Calculated properties

| Formula | Space group | System | Functional | Remark | Result |
|---|---|---|---|---|---|
| MgHgTe2 | I-42d | - | PET-OMat-S (machine-learned potential) | - | elastic tensor component C44 17.69 GPa; Poisson's ratio (Hill) 0.342; polycrystalline P-wave velocity 3.022 km/s; transverse sound velocity v_t of the polycrystalline aggregate 1.482 km/s; elastic-constant Debye temperature T_D 150.6 K |
| intermetallic TiPd2 | I4/mmm, #139 | uniaxial strain ∥ [001]: -2% | MEAM (force field) | - | E_strained − E_unstrained 2.527 meV atom⁻¹; axial stress under uniaxial loading (tensile positive) -2.753 GPa |
| intermetallic Ag2Pd2AuSn | P1, #1 | - | PBEsol | - | bulk modulus 148 GPa |
| Cd3SeSTe | C222_1, #20 | - | HSE06 | - | calculated band-gap energy 1.38 eV |
| BaGa2H6 (barium gallium hydride) | R3m, #160 | - | rVV10 | doubtful | hole effective mass (harmonic mean over directions) 1.042 mₑ |
| ZrNbAlC (zirconium niobium aluminum carbide) | P6_3mc, #186 | - | HSE06 | - | DOS within ~0.2 eV of E_F 0.264 states/eV per atom |
| Hf4AlC2Te | P-6m2 | - | PBEsol | - | DOS within ~0.2 eV of E_F 0.203 states/eV per atom |
| Cd4SSe2Te | R3m, #160 | biaxial ε_∥ = -2%, (10-10) plane | MACE-MPA-0 (machine-learned potential) | without LO-TO splitting | highest-frequency Γ mode without LO–TO splitting 254 1/cm |